Simulation summary

The (100) surface of Co4PtNi8 (C2/m) (11.7 Å film) was studied in r2SCAN, where its magnetization M equals 1.09 μB per atom. CaTaPd6 (P4/mmm) was studied in r2SCAN (remark: doubtful), where its mean density of states in a window of roughly ±0.4 eV centred on E_F equals 0.247 states/eV per atom. monoclinic MgZnGeO₄ (Cm, no. 8) was studied in WC, where its atomic volume equals 12.0 Å³ per atom. Within HSE06, V_Ti× (13-fold site) in hexagonal Ti₆IrGe₂ (P6̄2m, no. 189) (27-atom supercell, referenced to the pure elements) (remark: doubtful: it includes the strain energy of another functional's geometry) is found to have a ΔE_f of 3.15 eV. Within PBEsol, tetragonal LaVNiP₂ (I4̄m2, no. 119) (remark: without LO-TO splitting) is found to have an ω_max(Γ) of 426 cm^-1. Within PBEsol, the (110) surface of TiMnIrGe (F-43m) (4.2 Å film) (remark: doubtful) is found to have a magnetization M of 0.42 μB per atom. Within MACE-MPA-0 (machine-learned potential), Fe2Pt2Cu5Ni (Pm) is found to have a bulk modulus B of 155 GPa. Se_P (site 1 of 2) in hexagonal Sc₄P₃Te (P6₃/mmc, no. 194) (1 of 18 replaced) was studied in LDA, where its mean density of states in a window of roughly ±0.4 eV centred on E_F equals 0.312 states/eV per atom. Within LDA, a (112̄0)-oriented hexagonal RbY₂TlS₄ surface (P6̄m2, no. 187) (10.0 Å slab) is found to have an ionization potential (IP) of 4.42 eV. Within HSE06, a (100)-oriented slab of CaInN (roughly 11 angstroms thick, using the ordered phase's crystallographic axes, outermost indium atoms replaced by mercury) is found to have a mean density of states in a window of roughly ±0.2 eV centred on E_F of 0.245 states/eV per atom. Within HSE06, the (110) surface of TaRuO4 (I41md) (4.8 Å film) is found to have an ionization potential (IP) of 7.13 eV. L12 YTl₃ was studied in sX-LDA, where its calculated band gap equals 0.00 eV. In the lab, it shows a band gap of 0 eV (L1_2, a metal, no gap). Within HSE06, a (110)-oriented monoclinic IrBiP surface (P2₁/c, no. 14) (8.6 Å slab) (remark: doubtful: it includes the strain energy of another functional's geometry) is found to have a surface energy per unit area of 1.40 J/m². Within HSE06, a neutral Pd vacancy (site 2 of 4) in Pd7Cu3 (C2/m) (30-atom cell, Pd-rich) (remark: doubtful: it includes the strain energy of another functional's geometry) is found to have a ΔE_f of 1.32 eV. a (111)-oriented cubic Sc₂Rh₆B surface (Fm3̄m, no. 225) (13.7 Å slab) was studied in r2SCAN, where its surface energy per unit area equals 2.28 J/m². a (010)-oriented monoclinic PtNiZn₃ surface (C2/c, no. 15) (13.6 Å slab) was studied in vdW-DF3-opt2, where its calculated band gap equals 0.00 eV. Sc6S5 (C2/m) was studied in r2SCAN, where its a-axis length equals 6.310 Å, its b-axis lattice constant equals 10.92 Å and its lattice constant c equals 6.320 Å. Within PBEsol+DMFT, a (001)-oriented slab of Ti₂Co (~10 Å thick ({100} of the parent cubic lattice), outermost Ti replaced by Zr) is found to have a calculated band gap of 0.00 eV. Within r²SCAN+SOC, V_Cd× (site 1 of 2) in monoclinic PbCd₂Se₃ (C2/c, no. 15) (36-atom supercell) is found to have a calculated max. energy gap near E_F of 0.361 eV and a calculated occupied-unoccupied gap of 0.000 eV. Within r2SCAN, Co_Rh in orthorhombic YRuRh₂C (Cmmm, no. 65) (1 of 12 replaced) is found to have a mean density of states in a window of roughly ±0.4 eV centred on E_F of 0.453 states/eV per atom, a spin polarization around the Fermi energy of -11.60 %, a net spin magnetization integrated over the cell of 3.781 Bohr magnetons and a highest spin magnetic moment among all atomic sites of 1.618 Bohr magnetons. Within PBEsol, V_Fe× in monoclinic FePSe (P2₁/c, no. 14) (48-atom supercell, referenced to the pure elements) is found to have a ΔE_f of 3.37 eV. Within PBEsol+DMFT, Znᵢ× in cubic ZnCr₂Te₄ (Fd3̄m, no. 227) (28-atom supercell) is found to have a long-time d-shell moment in the paramagnet (maximum over sites) of 3.772 Bohr magnetons and a max. d-shell μ_inst of 3.934 Bohr magnetons. Within BEEF-vdW, a (100)-oriented tetragonal MgFe₄Sn₆ surface (I4̄2m, no. 121) (9.8 Å slab) is found to have a mean density of states in a window of roughly ±0.2 eV centred on E_F of 0.757 states/eV per atom and a highest spin magnetic moment among all atomic sites of 2.577 Bohr magnetons. Mo_Nb in tetragonal NbMnPd₂ (P4/mmm, no. 123) (1 of 8 replaced) was studied in PBEsol (remark: doubtful), where its ΔE_sub equals 1.04 eV.